rhombohedral CdPbSeTe (11-20) surface in R3m, 4.3 Å thick layer by HSEsol => ionization potential 5.55 eV
monoclinic ordered Sn0.125Ge0.125Si0.75C in Cm by PET-MAD-S 1.6 (machine-learned potential) => volume 11.2 Å³ per atom
rhombohedral InO6TlV2 in R3 by PBE (remark: doubtful: it includes the strain energy of another functional's geometry) => formation energy -1.59 eV per atom
monoclinic As2BaNi2 (010) surface in C2/m, 8.4 Å thick layer by PBE => work function 3.79 eV